Q: What does DFT (LDA) give for MnFeCaP2 (I-4m2, No. 119)?
A: The calculated band gap Eg is 0.0 eV.

Q: What does DFT-HSE06 give for MnGaGe (P4/nmm)?
A: The calculated band gap Eg is 0.0 eV.